First-principles data

| Crystal | Space group | Case | Method | Result |
|---|---|---|---|---|
| Mg2Si2PSbAs2 | C2 | +3% biaxial strain in the (001) plane | MACE-MPA-0 (machine-learned potential) | atomic volume 25 Å3/atom |
| TiNb2C2 | R-3m | - | vdW-DF-cx | atomic volume 12 Å3/atom |
| ZnPSeS2 | C2/m | - | r2SCAN+D3(BJ) | hole effective mass m_h* harmonically averaged over directions 0.628 m₀ |
| AlBiO3 | C2/m | - | evGW0@r2SCAN | calculated band gap 4.2 eV |
| Sc3In3BN7 | R3m | - | PBEsol | electron effective mass m* 0.36 m₀ |
| CuNb5 | Cmmm | - | PBEsol | lowest zone-centre optic mode frequency (negative when imaginary) 111.9 cm^-1 |
| Ga4Al3Sb7 | R3m | - | HISS | calculated direct band gap 1.436 eV; hole effective mass m_h* harmonically averaged over directions 0.159 m₀ |
| Ag4Al3 | Immm | - | HSE06 | calculated band gap 0.0 eV |
| In4PAs2Sb | R3m | - | PBEsol | atomic volume 29 Å3/atom |
| K2VMnF6 | Fm-3m | - | LDA | largest on-site spin moment 4.773 μB |
| Ni2AuZn | C2/m | - | PBEsol | calculated band gap 0.0 eV |
| Sr2Ag4Ga2SnSi | C2 | - | r2SCAN+D3(BJ)-ATM | ΔE_f -0.3 eV/atom |